Computed values

With DFT (PBEsol), we obtain for Na$_{2}$YLaO$_{4}$ in P2/m, #10 an average of the 6 shortest interatomic distances from the La site of 2.397 Å.